First-principles data

## bare W(110) versus amorphous SiO2 with 4.1 OH per nm², initial uptake of trimethylaluminium after the inhibitor acetic acid (100 Pa; a full layer wherever it stays), precursor at 10 Pa
transition-state theory on optB88-vdW//r²SCAN+rVV10 (no better than guessing on published processes) results
remark: r2SCAN+rVV10 missed its lab check on sticking probabilities; first steps on ideal surfaces, not a film's selectivity; one patch of a glass that a learned potential made; the limits are for a further step that takes 1 s or no time; the slab has a lower form; this approach missed its lab check on selectivity; uptake on SiO2 may be too low; uptake on W(110) is rough
lower limit of log10 of the uptake rate on W(110) over that on SiO2 (150 °C): -26.6
upper limit of log10 of the uptake rate on W(110) over that on SiO2 (150 °C): 3.4